Computed values

According to rVV10, C46H26Br6N8O12 [P-1] (at 2 GPa) (remark: doubtful) has an electron effective mass of 4.62 electron masses.